Calculated properties

DD-RSH-CAM predicts that Cd incorporated on the Mg sublattice in ordered Mg$_{0.25}$Zn$_{0.75}$Se (P-43m, no. 215) (atomically ordered alloy) has an only stable charge of 0.00 e.

r2SCAN with HSE06 band edges gives O incorporated on the S sublattice in cubic ZnS an only stable charge of 0.00 e.

HSE06 hybrid DFT gives Y incorporated on the Ga sublattice in ordered Ga$_{0.75}$Al$_{0.25}$P (P-43m, no. 215) (atomically ordered alloy) an only stable charge of 0.00 e.

HSE06 hybrid DFT gives S incorporated on the Te sublattice in Bi$_3$SbTe$_6$ (R-3m, no. 166) (ordered alloy, Wyckoff position 6c coordinated by 3 Bi atoms at 3.07 Å on average) (remark: this method missed its lab check) an only stable charge of 0.00 e.